Computed values

We ran r²SCAN on the (111) surface plane of Sc$_2$Fe$_3$Co in P4$_3$32 and found that its surface energy is 2.25 J m-2.